DFT results

According to ωB97X-D3(BJ), the metathesis reaction Nb(CH3O)5(g) + SiH3N(CH3)2(g) → Nb(N(CH3)2)(CH3O)4(g) + SiH3OCH3(g) has a Nb-O distance (reacting bond in the first reactant) of 1.90 Å, a Nb-O Mayer bond order (reacting bond in the first reactant) of 0.96, a Hirshfeld charge on the Nb in the first reactant of 1.00 e, a Si-N distance (reacting bond in the second reactant) of 1.72 Å, a Si-N Mayer bond order (reacting bond in the second reactant) of 1.11 and a Hirshfeld charge on the Si in the second reactant of 0.34 e.
According to ωB97X-D3(BJ), the gas-phase protolysis NbH3Cp2 + CH3OH → NbH2(CH3O)Cp2 + H2 has a Nb-O distance (new bond in the first product) of 2.03 Å, a Nb-O Mayer bond order (new bond in the first product) of 0.82, a Hirshfeld charge on the Nb in the first product of 0.56 e, a H-H distance (new bond in the second product) of 0.76 Å and a H-H Mayer bond order (new bond in the second product) of 1.00.